First-principles data

According to r²SCAN, defect complex of C_O and H near the interface of amorphous HfO$_2$ on amorphous In$_3$GaZn$_2$O$_8$ (2.5 Å into the amorphous In3GaZn2O8 from interface 1) (remark: one site in one model; shallow levels aren't counted; the passivant doesn't stay bonded at the defect; includes a wider rearrangement of the stack; its depth differs with its charge) has a most stable charge state over the full E$_F$ range of the a-In$_3$GaZn$_2$O$_8$ bandgap of 7 e.